Calculated properties

wurtzite GaN, Ca_Ga-P_N pair, 0 charge state, C_3v configuration | PBEsol at r²SCAN's lattice | mean separation of the defect's phosphorus atom from 3 neighbouring gallium atoms 2.209 Å